Computed values

formula & symmetry & system & method & remark & result \\
\hline
2H-WS2 & P63/mmc & Mo on W's site next to interstitial H, 2H polytype, at the measured lattice, charge -1, atom: Mo with 6 S at 2.37 to 2.73 Å, part of the defect & r²SCAN & - & Mo Bader charge q (ground state) 1.12 e \\
Cl-covered Ru(10$\bar{1}$0) at a coverage of 13.1 Cl atoms/nm², starting from the clean surface & - & reaction Cl(g) → Cl(surface), periodic surface cell, 0.92 nm² in area & rev-vdW-DF2//r2SCAN+rVV10 & r2SCAN+rVV10 missed its lab check; a rebuilt layer, which a real surface needn't reach; r2SCAN+rVV10's magnetism here may be an artefact & coverage-averaged reaction energy, 0 → this coverage -3.12 eV \\
α-Al$_2$O$_3$ & - & Na$_\text{Al}$ defect, M$_{tot}$ = 1 μ_B at q = -1, M$_{tot}$ = 0 μ_B at q = -2 & DD-r2SCAN & such values missed their lab check & emission FWHM at 0 K for electron capture in charge state -1 0.86 eV; emission FWHM at 0 K for hole capture in charge state -2 0.72 eV \\
Mo$_2$N & I4$_1$/amd, no. 141 & unsupported Ø 0.48 nm nanowire with [110] axial orientation, made, longitudinal transport at 300 K, one 9-atom Mo$_6$N$_3$ unit per period & r²SCAN & not checked against measurements; partly reconstructed from the ideal cut; magnetic here, unlike the bulk, perhaps spuriously; functionals differ widely on its moments; another spin state competes & ballistic conductance at -0.2 eV relative to the Fermi level 1.06 G₀; ballistic conductance at -0.1 eV relative to the Fermi level 0.129 G₀; ballistic conductance at +0.1 eV relative to the Fermi level 0.0982 G₀; ballistic conductance at +0.2 eV relative to the Fermi level 0.465 G₀ \\
a CuInP2S6-type monolayer of CuBiP2Se6 & - & in a form with the mobile ion in the middle plane, moved towards the other metal, on the polar form's lattice & LDA & not checked against measurements & ΔE relative to the polar state 5.39 meV per 10-atom cell \\
reconstructed clean β-Si$_3$N$_4$(0001) & - & one impact of a neutral 50 eV Ar atom, incident 30° off normal, on a line 0.99 Å from N 1.7 Å below the top and 1.98 Å from Si 1.9 Å below the top, slab at 0 K, depth measured down from the highest host atom, negative above it & r2SCAN molecular dynamics & one trajectory, not a mean & slab KE at t = 29.4 fs 12.43 eV; slab KE at t = 30.5 fs 13.49 eV; slab KE at t = 63.5 fs 10.86 eV; slab KE at t = 130.8 fs 11.11 eV; slab KE at t = 176.8 fs 10.07 eV; slab KE at t = 215.7 fs 6.85 eV \\
gaseous CoCp(NCMe) & - & name: (acetonitrile)(cyclopentadienyl)cobalt & ωB97X-D3(BJ) & a ground state's spin is unsure & stockholder (Hirshfeld) charge on Co 0.18 e; Hirshfeld partial charge on the cyclopentadienyl (Cp) ligand -0.17 e; Hirshfeld charge of coordinated acetonitrile -0.01 e; Hirshfeld spin density on Co 1.90; Hirshfeld spin density on the cyclopentadienyl ligand 0.14; Hirshfeld group spin density on acetonitrile (MeCN) -0.04 \\
rearranged form of amorphous SiO2 with F & - & one impact of a neutral 50 eV Ar atom, incident at 30° from the normal, on a line that passes 1.24 Å from O 2.6 Å below the top and 1.90 Å from Si 4.0 Å below the top, slab at 0 K & r2SCAN molecular dynamics & one trajectory, not a mean; a learned potential made the glass & distance of closest approach between the projectile and any F atom 2.35 Å; distance of closest approach between the projectile and any H atom 2.31 Å; distance of closest approach between the projectile and any O atom 1.69 Å; distance of closest approach between the projectile and any Si atom 2.20 Å; energy of the most energetic O recoil in the target 6.12 eV; energy of the most energetic Si recoil in the target 0.98 eV \\
YAl3N4 & Cm & K on Al's site, an ordered alloy, on the 2a site with 4 N neighbours at a mean 1.95 Å & r2SCAN with HSE06 band edges + a polaron self-interaction correction & the host's gap may be too narrow & charge-state transition level (1−/2−) referenced to the VBM 1.57 eV; charge-state transition level (1−/2−) under the CBM 2.13 eV \\
wurtzite-structure Al$_{0.67}$Sc$_{0.33}$N containing 4.17 at.% calcium and 4.17 at.% hafnium relative to total cations & - & σ = 0, single SQS configuration, Al$_{28}$Sc$_{16}$Hf$_2$Ca$_2$N$_{48}$ & HSE & the same calculation in r2SCAN+rVV10 missed its lab check & kt2 (electromechanical coupling) 22.8 % \\
bare Nb(110) & - & ordered monolayer of the carboxylic acid C19H38O2 (R-COOH → RCOO* + ½ H2, R = octadecyl), 3.72 molecules per nm², 2 per cell & r2SCAN+rVV10 on rev-vdW-DF2 geometries & this kind of calculation missed its lab check; such changes were mostly too negative; a carboxylate has bent over, and binds through its carbon too & WF shift vs. uncoated substrate -1.17 eV \\
zinc-blende GaAs & F$\bar{4}$3m, no. 216 & Zn$_\text{Ga}$-N$_\text{As}$ pair, charge -1, C3v symmetry, local vibrational mode: the 2nd highest of 2 & PBEsol at r2SCAN's lattice & - & harmonic frequency calculated in the 64-atom host supercell with one k-point 422 1/cm \\
Mo((CH$_3$)$_3$CN)2(N(CH$_3$)$_2$)2* → Mo((CH$_3$)$_3$CN)2(N(CH$_3$)$_2$)* + N(CH$_3$)$_2$* on Mo(321) with 5.4 CH$_3$/nm² preadsorbed & - & slab area 1.67 × 10⁻¹⁴ cm² per cell & rev-vdW-DF2 & this method missed its lab check on clean surfaces' barriers; the layer rearranges into a higher form than its reference, and a lower one may exist; an adsorbed state may be short-lived; the barrier may be far too high, as the path may not begin at the reactant's lowest pose; the saddle has no imaginary mode on a rigid slab; the search may have missed a lower arrangement of the layer & forward activation barrier from the adsorbed reactant 0.82 eV \\
HfZrO4 & Pc & Al on Hf's site next to Y on Hf's site, polar orthorhombic phase, Hf and Zr in alternate (001) planes, charge -1, spin 1/2, about C1 symmetry, nucleus: Zr with 7 O at 2.02 to 2.33 Å, 2.33 Å from the atom with the most spin & DD-PBE0 on HSE06 geometries & this charge is never the stable one; the isotropic part is numerically unsure by about 3 MHz; the isotropic part lacks core polarization & ⁹¹Zr isotropic hyperfine coupling constant 4.65 MHz \\
a-Ga$_2$O$_3$ & - & O atom (bonded to 3 Ga; 2.62 Å from the defect) at an O vacancy (charge 0; the missing O was bonded to 3 Ga; nearest metals Ga at 1.4 Å, Ga at 1.5 Å, Ga at 2.3 Å, Ga at 3.3 Å and Ga at 3.3 Å) & LAK on r2SCAN geometries & such values missed their lab check; a learned potential made the glass & ¹⁷O quadrupole coupling C_Q (eQV_zz/h) 5.03 MHz \\
bixbyite In$_2$O$_3$ & - & N$_\text{O}$-Mo$_\text{In}$ pair, charge +1, spin 1/2, on the In site with 6 O at a mean 2.19 Å, about C1 symmetry, nucleus: Mo with 1 N at 1.76 Å and 5 O at 1.99 to 2.21 Å, part of the defect and with the most spin & HSE & not checked against measurements & ⁹⁵Mo quadrupolar coupling constant C$_Q$ -2.67 MHz; asymmetry of the EFG tensor 0.56 \\